First-principles data

Crystal  Space group  System  Method  Remark  ΔH_f [eV per atom]  lab value
SnSiGe  Cm  -  DFT (PBE)  -  0.08  -
C3GeSn4  R3m, #160  -  PBE+D3(BJ)  doubtful: it includes the strain energy of another functional's geometry  0.83  -
S4SnTi  Imma, #74  -  DFT (r2SCAN)  doubtful: it includes the strain energy of another functional's geometry  -0.94  -
TaWMo  P3m1  -  PET-OMat-S (machine-learned potential)  -  -0.10  -
TaW2Mo2N5  P-6m2  -  DFT (PBE)  -  -0.36  -
SbScSeTe2  R3m  sheet, 1 layer  DFT (LDA)  -  -0.73  -
CoPdGe2  P21  -  DFT (PBEsol)  -  -0.27  -
LaO6TaTi  P312, #149  -  DFT (PBE)  -  -3.16  -
vacancy-ordered double perovskite rubidium hexabromostannate  -  -  rSCAN  doubtful: it includes the strain energy of another functional's geometry  -1.50  -
Al8As3Bi2Sb3  Fmm2, #42  -  PW91  doubtful: it includes the strain energy of another functional's geometry  -0.24  -
CoNi3Si8  Pmmm, #47  -  SevenNet-0 (machine-learned potential)  -  -0.41  -
Fe2TeS3  Pm  -  SevenNet-l3i5 (machine-learned potential)  -  -0.37  -
Sn3Si5Ge4  P31m  -  DFT (r2SCAN)  -  0.14  -
tantalum pentoxide  Cmmm, #65  -  DFT (PBE)  doubtful: it includes the strain energy of another functional's geometry  -2.97  Ta2O5 (phase not stated): formation enthalpy = -2047 kJ/mol (298 K)
Al4Cu2NiRu  Cmmm, #65  -  PET-OMat-S (machine-learned potential)  -  -0.46  -
Co3Pd  Pmmm  -  DFT (PBE)  doubtful: it includes the strain energy of another functional's geometry  0.07  -
Ca2Mn2O8Ti  C2/m, #12  -  DFT (r2SCAN)  doubtful: it includes the strain energy of another functional's geometry  -2.80  -
AgMgNiY2  Cmmm, #65  -  DFT (PBE)  -  -0.37  -
rutile titanium dioxide  P42/mnm, #136  -  DFT (PBEsol)  -  -3.14  formation enthalpy = -3.2639 eV/atom (rutile, 298.15 K, oxygen combustion calorimetry)
SeTe4Zn5  R3m, #160  -  DFT (PBEsol)  -  -0.44  -
BaSeS  Cc  -  DFT (PBEsol)  -  -1.42  -
GaIn3Se4  Pm, #6  -  PBE+D3(BJ)  -  -0.48  -
spinel magnesium orthosilicate  -  -  PBE+D3  -  -2.85  formation enthalpy = -2133.2 kJ/mol (γ (spinel), 298 K, assessed from calorimetry and phase equilibria)
GePt6Si2  P-6, #174  -  DFT (PBEsol)  -  -0.58  -
MgCdI4  C2/m  -  DFT (LDA)  doubtful: it includes the strain energy of another functional's geometry  -1.17  -
1T-tin diselenide  -  2D sheet, 1 layer  PBE+D3(BJ)  -  -0.27  -
Li2NbO6Ta  Fm-3m, #225  -  DFT (LDA)  -  -2.81  -
Al2GaInO6  R3, #146  -  DFT (r2SCAN)  -  -2.57  -
NbS8Sn2W  Cm, #8  -  PET-OMAD-S (machine-learned potential)  doubtful: it includes the strain energy of another functional's geometry  -0.45  -
GeHf3O16Si4  P1, #1  -  DFT (r2SCAN)  -  -3.00  -
C7Si6Sn  R3m, #160  -  PET-OMAD-S (machine-learned potential)  -  -0.04  -
Au2P2Si  Cmcm, #63  -  PET-MAD-S 1.6 (machine-learned potential)  -  0.17  -